First-principles data

NH$_{4}$CH$_{2}$NS$_{2}$ (Pca2$_{1}$) by r²SCAN+rVV10 → electron effective mass 1.80 m_e